formula & space group & theory & result \\
\hline
TaWMn4 & F-43m & r2SCAN & magnetic moment 0.0 μB per atom \\
Li3CuAt4 & I-42m & r2SCAN+rVV10 shifted to the HSE06 gap & onset of direct absorption at 1 per μm 3.22 eV; computed onset above band gap 0.03 eV; onset of direct absorption at 10 per μm 4.31 eV; direct absorption at 589 nm 0.00 per μm; efficiency of an ideal solar cell 0.5 μm thick by direct absorption 2.6 % \\
Na2RhH2F8 & C2/m & r2SCAN & mean Bader charge (Na) 0.92 e; mean Bader charge (Rh) 2.03 e; mean Bader charge (H) 0.76 e; mean Bader charge (F) -0.67 e \\
GdCuO2 & R-3m & r2SCAN & hole mass (in the ab plane) 3.1 m_e; hole mass (along c) 4.4 m_e \\
Pt3Au & R-3m & r2SCAN & states at Fermi level with spin-orbit coupling 1.11 per eV per atom \\
C20H26N4O6 & P-1 & r2SCAN+rVV10 & electrons per atom (filled shells, N 2p) 3.8; band centre from the valence band top (filled shells, N 2p) -6.16 eV \\
Cs4PtS & P4/mmm & r2SCAN shifted to the HSE06 gap with spin–orbit coupling & refractive index at long wavelengths 2.10; electronic permittivity 4.39; refractive index at 589 nm 2.31; birefringence at long wavelengths 0.009; birefringence at 589 nm 0.018; onset of direct absorption at 1 per μm 2.00 eV \\
Li2PaF6 & P-31m & r2SCAN & electron mass (along c) 28 m_e \\
Sc3PdPtIn3 & P-6 & r2SCAN & resistivity times mean free path along worst axis 26.1 ×10⁻¹⁶ Ω m² \\
K3La2HoTe6 & C2/m & r2SCAN+rVV10 shifted to the HSE06 gap & refractive index at long wavelengths 2.46; electronic permittivity 6.03; refractive index at 589 nm 2.74; birefringence at long wavelengths 0.164; birefringence at 589 nm 0.280; onset of direct absorption at 1 per μm 2.77 eV \\
CsNaPbS2 & C2/m & r2SCAN+rVV10 & volume 33 Å³ per atom \\
Mg7In12Ga & R-3 & r2SCAN & volume 24 Å³ per atom \\
Sc2MnIr3Si4 & P-4m2 & r2SCAN & electrons per atom (filled shells, Sc 3d) 1.8; band centre from the Fermi level (filled shells, Sc 3d) -2.21 eV; electrons per atom (filled shells, Mn 3d) 5.7; band centre from the Fermi level (filled shells, Mn 3d) -2.78 eV; electrons per atom (filled shells, Ir 5d) 8.2; band centre from the Fermi level (filled shells, Ir 5d) -3.61 eV \\
FeSc2PuO8 & Cmmm & r2SCAN+U & nearest neighbours (Fe–O) 1.94 Å; nearest neighbours (Pu–O) 1.97 Å; nearest neighbours (Sc–O) 2.02 Å \\
BaIn4Ga2 & Cmmm & r2SCAN & nearest neighbours (Ga–Ga) 2.61 Å; nearest neighbours (In–Ga) 2.84 Å; nearest neighbours (Ba–Ga) 3.72 Å \\
NbPd6Au2 & P42/mnm & r2SCAN & states at the Fermi level 0.44 per eV per atom \\